Formula & Symmetry & System & experiment & Method & Remark & Calculated band gap [eV] \\
\hline
Y3Au2Ag3 & P-62m & - & - & HSE06 & - & 0.00 \\
In2AsSb2P5 & I-4m2 & - & - & HSE06 & - & 0.00 \\
Ti2Au2AlIn & P-4m2 & - & - & PBEsol+DMFT & - & 0.47 \\
SnHgCa2 & #225 & - & - & PBEsol & - & 0.00 \\
Cu3SrGe4O12 & #204 & - & - & LDA & - & 0.72 \\
SnTlCaNa & #216 & - & - & HISS & - & 0.37 \\
HfNI & #129 & using the UNI cell parameters & - & MS-B86bl & - & 2.04 \\
WTa2TiS8 & #10 & - & - & r²SCAN+D3(BJ) & - & 0.00 \\
MnNi6In & P4/mmm & - & - & r²SCAN+SOC & - & 0.00 \\
Pb2WTiO6 & C2/m & - & - & HISS & - & 0.00 \\
HgCoS2 & R-3m & - & - & HSE06 & - & 0.00 \\
face-centered cubic Rn & - & - & - & rVV10 & - & 4.31 \\
PbBi2ZrO6 & R3 & - & - & PBEsol & - & 2.17 \\
ZnCdMg2Te4 & #8 & - & - & evGW0@r²SCAN & - & 2.80 \\
RhCsS2 & #166 & - & - & r2SCAN & - & 1.26 \\
Cu9CrSc2 & #123 & - & - & r2SCAN & - & 0.00 \\
Cu4AuY & #216 & - & - & HSE06 & - & 0.00 \\
Pd2HfSe6 & #12 & - & - & HSE06 & - & 0.30 \\
NbMoSi & Pnma & at 10 GPa & - & OFR2 & - & 0.00 \\
PdTa & #129 & under uniaxial strain of +2% in the [100] direction & - & LDA & - & 0.00 \\
AlIn3NAs3 & #156 & - & - & PBEsol & - & 0.00 \\
Ta2Ge & #140 & - & Ta2Ge (phase not stated): band gap 0 eV (a metal, no gap) & HSE06 & - & 0.00 \\
CdPbSSe & R3m & on the lattice of MgPbSSe & - & PBEsol & - & 0.41 \\
BaPbZr2O6 & Amm2 & - & - & PBEsol0 & - & 5.37 \\
NiInAg2F8 & #10 & - & - & PBEsol+DMFT & - & 0.00 \\
NiAu2 & C2/m & - & - & HSE06 & - & 0.00 \\
Al5Cu2NiIr2 & #8 & (010) in-plane biaxial strain of -3% & - & HSE06 & - & 0.00 \\
In4SiS4 & #9 & under uniaxial strain of +2% in the [010] direction & - & evGW0@r²SCAN & - & 0.98 \\
RuPrNaH6 & #216 & - & - & PBEsol+U+SOC & - & 2.20 \\
Sn2Mg2CsAs3 & #47 & - & - & HSE06 & - & 0.00 \\
Zn4TeSSe2 & #8 & - & - & HSE06@PBE & - & 1.77 \\
RuPbSrBaO6 & #216 & - & - & LDA & not the ground state & 0.00 \\